Calculations on the reaction Ru(dmbd)(CO)3* → Ru(CH3C(CH2)C(CH2)CH2)(CO)3* + H* on Al-terminated RuAl(100) precovered with 4.3 C2H5 per nm² (1.61 nm² cell, dmbd: 2,3-dimethylbutadiene) with r2SCAN+rVV10//rev-vdW-DF2 (remark: the same calculation in rev-vdW-DF2 missed its lab check on clean surfaces' barriers; it binds differently on the clean surface) yield a change in transition-state energy from the clean surface, with both energies relative to the gas of 1.71 eV. With RPBE//rev-vdW-DF2, we obtain for the reaction Mo((CH3)3CN)2(N(CH3)2)2* → Mo((CH3)3CN)2(CH3NCH2)(N(CH3)2)* + H* on Mo(321) precovered with 1.8 (CH3)3CN per nm² (1.67 nm² cell) (remark: the clean surface's value is doubtful) a change in transition-state energy from the clean surface, with both energies relative to the gas of 2.25 eV. Calculations on the reaction RuCp2* → Ru(cyclo[CCHCHCHCH])(Cp)* + H* on Ru(10-15) precovered with 8.9 CO per nm² (1.69 nm² cell) with rev-vdW-DF2 (remark: this method missed its lab check on clean surfaces' barriers; it binds differently on the clean surface) yield a change in transition-state energy from the clean surface, with both energies relative to the gas of 2.60 eV. With rev-vdW-DF2, we obtain for the reaction AlI3* → AlI2* + I* on Al-terminated γ-TiAl(110) precovered with 8.8 Cl per nm² (1.37 nm² cell) (remark: this method missed its lab check on clean surfaces' barriers; the layer has a lower arrangement that the search missed; the surface itself rearranges; the layer rearranges into a higher form than its reference, and a lower one may exist; the search may have missed a lower arrangement of the layer; may include a further rebuilding of the surface; the layer is metastable; the clean surface's value is doubtful; it binds differently on the clean surface) a change in transition-state energy from the clean surface, with both energies relative to the gas of 1.56 eV. Calculations on the reaction IrF6* → IrF5* + F* on Ir(211) precovered with 3.7 Al per nm² (1.09 nm² cell) with rev-vdW-DF2 (remark: this method missed its lab check on clean surfaces' barriers; the surface itself rearranges; the clean surface was searched harder than the layer; the clean surface's value is doubtful; it binds differently on the clean surface) yield a change in transition-state energy from the clean surface, with both energies relative to the gas of -2.57 eV. Calculations on the reaction AlI3* → AlI2* + I* on Al/Sc-terminated Al3Sc(111) precovered with 2.5 Me-amd per nm² (2.03 nm² cell, Me-amd: N,N'-dimethylacetamidinate) with r2SCAN+rVV10//rev-vdW-DF2 (remark: the same calculation in rev-vdW-DF2 missed its lab check on clean surfaces' barriers; the clean surface's cell may differ in width) yield a change in transition-state energy from the clean surface, with both energies relative to the gas of 0.35 eV. With RPBE//rev-vdW-DF2, we obtain for the dissociation SiH2I2* → SiHI2* + H* on the mixed Ru/Si-terminated RuSi(110) surface (CsCl structure) precovered with 2.1 tmm per nm² (0.97 nm² cell, tmm: trimethylenemethane) (remark: the surface itself rearranges; the layer rearranges into a higher form than its reference, and a lower one may exist; the barrier may be too low, as DFT didn't follow the whole path; the clean surface's value is doubtful) a change in transition-state energy from the clean surface, with both energies relative to the gas of 0.81 eV. With RPBE//rev-vdW-DF2, we obtain for the reaction Co(Me-amd)2* → Co(CH3NC(CH2)NCH3)(Me-amd)* + H* on Si-terminated CoSi2(111) precovered with 8.1 H per nm² (1.49 nm² cell, Me-amd: N,N'-dimethylacetamidinate) (remark: the layer has a lower arrangement that the search missed; the clean surface was searched harder than the layer) a change in transition-state energy from the clean surface, with both energies relative to the gas of 0.65 eV. With RPBE//rev-vdW-DF2, we obtain for the Ni(CO)4* → Ni(CO)3* + CO* step on a mixed Ni/Si-terminated NiSi(111) slab carrying 3.5 co-adsorbed CH3 per nm² (1.16 nm² cell) (remark: the layer rearranges into a higher form than its reference, and a lower one may exist; it binds differently on the clean surface; the clean surface's value is doubtful) a change in transition-state energy from the clean surface, with both energies relative to the gas of 0.86 eV. Calculations on Rh(hfac)(CO)2* → Rh(hfac)(CO)* + CO* on Rh(211) at 10.1 H per nm² precoverage (1.78 nm² cell, hfac: hexafluoroacetylacetonate) with r2SCAN+rVV10//rev-vdW-DF2 (remark: the same calculation in rev-vdW-DF2 missed its lab check on clean surfaces' barriers; the slab's lower magnetic state isn't used; it binds differently on the clean surface) yield a change in transition-state energy from the clean surface, with both energies relative to the gas of 0.81 eV. With RPBE//rev-vdW-DF2, we obtain for the reaction Ti(N(CH3)2)2Cl2* → Ti(N(CH3)2)2Cl* + Cl* on Al-terminated Al3Ti(110) precovered with 5.0 C2H5 per nm² (1.4 nm² cell) (remark: only an estimate, as no saddle converged; it binds differently on the clean surface) a change in transition-state energy from the clean surface, with both energies relative to the gas of 2.20 eV. With rev-vdW-DF2, we obtain for SiHCl3* → SiCl3* + H* on I-precovered, Si-terminated Mo3Si(110) (5.9 I/nm²) (1.35 nm² cell) (remark: this method missed its lab check on clean surfaces' barriers; the barrier may be too high, as the path starts above the reactants' lowest state; the layer rearranges into a higher form than its reference, and a lower one may exist; it binds differently on the clean surface; the clean surface's value is doubtful) a change in transition-state energy from the clean surface, with both energies relative to the gas of 1.81 eV. With r2SCAN+rVV10//rev-vdW-DF2, we obtain for the SiH2Cl2* → SiH2Cl* + Cl* step on Ni-terminated δ-Ni2Si(100), indexed with b < a < c, at an Si precoverage of 13.4 nm⁻² (1.05 nm² cell) (remark: the same calculation in rev-vdW-DF2 missed its lab check on clean surfaces' barriers; the surface itself rearranges; it binds differently on the clean surface) a change in transition-state energy from the clean surface, with both energies relative to the gas of 1.40 eV. With rev-vdW-DF2, we obtain for the reaction H2* → 2 H* on Si-terminated PtSi(011) (axes b < a < c) precovered with 15.8 Si per nm² (1.58 nm² cell) (remark: this method missed its lab check on clean surfaces' barriers; the search may have missed a lower arrangement of the layer; the clean surface was searched harder than the layer) a change in transition-state energy from the clean surface, with both energies relative to the gas of 0.23 eV. With optB88-vdW//rev-vdW-DF2, we obtain for the reaction IrCl(CO)3* → IrCl(CO)2* + CO* on Si-terminated IrSi(011) (axes b < a < c) precovered with 7.6 CH3 per nm² (1.57 nm² cell) (remark: the same calculation in rev-vdW-DF2 missed its lab check on clean surfaces' barriers; the layer rearranges into a higher form than its reference, and a lower one may exist; it binds differently on the clean surface) a change in transition-state energy from the clean surface, with both energies relative to the gas of 3.27 eV. With rev-vdW-DF2, we obtain for the reaction Si2Cl6* → 2 SiCl3* on Si-terminated C54-TiSi2(111) precovered with 8.8 Si per nm² (1.36 nm² cell) (remark: this method missed its lab check on clean surfaces' barriers; DFT didn't follow the whole path; the clean surface's value is doubtful) a change in transition-state energy from the clean surface, with both energies relative to the gas of 0.15 eV. Calculations on the reaction SiH2I2* → SiH2I* + I* on Co/Si-terminated CoSi(100) precovered with 1.9 (EtCp) per nm² (1.56 nm² cell) with r2SCAN+rVV10//rev-vdW-DF2 (remark: the same calculation in rev-vdW-DF2 missed its lab check on clean surfaces' barriers; the barrier may be too low, as DFT didn't follow the whole path; the slab's lower magnetic state isn't used; the clean surface's cell may differ in width) yield a change in transition-state energy from the clean surface, with both energies relative to the gas of 0.86 eV. With RPBE//rev-vdW-DF2, we obtain for TaCl5* + Al* → TaCl4* + AlCl* at the Al-terminated (110) facet of Al3Ta with 17.2 Al per nm² already preadsorbed (1.4 nm² cell) a change in transition-state energy from the clean surface, with both energies relative to the gas of 0.46 eV. Calculations on the reaction Ni(iPr-dad)2* → Ni(iPr-dad)* + iPr-dad* on Al/Ni-terminated NiAl(110) precovered with 21.9 Ni per nm² (1.64 nm² cell, iPr-dad: 1,4-diisopropyl-1,4-diazabutadiene) with RPBE//rev-vdW-DF2 (remark: the barrier may be far too high, as the path may not begin at the reactant's lowest pose; may include the slab's own magnetism; the program warned about an electronic state; DFT didn't follow the whole path; it binds differently on the clean surface; the clean surface's value is doubtful) yield a change in transition-state energy from the clean surface, with both energies relative to the gas of -0.43 eV. With rev-vdW-DF2, we obtain for the NbSi2(10-12) surface reaction SiH4* → SiH3* + H* (Si-terminated slab, 13.7 at./nm² of preadsorbed Si) (1.53 nm² cell) (remark: this method missed its lab check on clean surfaces' barriers; the layer has a lower arrangement that the search missed; it binds differently on the clean surface) a change in transition-state energy from the clean surface, with both energies relative to the gas of 1.14 eV. With RPBE//rev-vdW-DF2, we obtain for the SiCl3–Cl bond-breaking step SiCl4* → SiCl3* + Cl* on Si-terminated NiSi2(111) with 1.7 PF3 nm⁻² preadsorbed (1.15 nm² cell) (remark: only an estimate, as no saddle converged) a change in transition-state energy from the clean surface, with both energies relative to the gas of -0.17 eV. With RPBE//rev-vdW-DF2, we obtain for the reaction RhCl3* + H* → RhCl2* + HCl* on Al/Rh-terminated RhAl(110) precovered with 11.9 H per nm² (1.01 nm² cell) (remark: the layer rearranges into a higher form than its reference, and a lower one may exist; the clean surface's value is doubtful) a change in transition-state energy from the clean surface, with both energies relative to the gas of 1.58 eV. With rev-vdW-DF2, we obtain for decomposition of Mo(CO)6* to Mo(CO)5* + CO* on t-MoSi2(112) with Si termination and a precoverage of 3.6 N(CH3)2/nm² (1.65 nm² cell) (remark: this method missed its lab check on clean surfaces' barriers; it binds differently on the clean surface) a change in transition-state energy from the clean surface, with both energies relative to the gas of 1.05 eV. Calculations on the reaction SiH2I2* → SiHI2* + H* on Si-terminated tetragonal WSi2(112) precovered with 9.6 CO per nm² (1.24 nm² cell) with RPBE//rev-vdW-DF2 (remark: the layer has a lower arrangement that the search missed; the surface itself rearranges; counts from the reactant's rearranged layer; the search may have missed a lower arrangement of the layer; may include a further rebuilding of the surface; the layer is metastable; only an estimate, as no saddle converged; it binds differently on the clean surface; the top lies below the separated reactants or products) yield a change in transition-state energy from the clean surface, with both energies relative to the gas of 1.37 eV.